Simulation summary

compound  case  method  remark  log10 of the number of barrier crossings per second per free site from the gas at 1 Torr, 400 °C  log10 of the number of barrier crossings per second per free site from the gas at 1 Torr, 600 °C  log10 of the number of barrier crossings per second per free site from the gas at 1 Torr, 800 °C  log10 of the number of barrier crossings per second per free site from the gas at 1 Torr, 1000 °C
biaxially strained Cl-covered Si(001)-(2×1), ε = −3.0%  reaction H(g) + Cl* → HCl(g) (abstraction by a radical) at a surface Si atom, cell cross-section 2.22 nm² parallel to the surface  transition-state theory on HSE06-D3(BJ)//r2SCAN+rVV10 with a ωB97M-V cluster correction  r2SCAN+rVV10 missed its lab check on barriers  1.9  2.8  3.5  3.9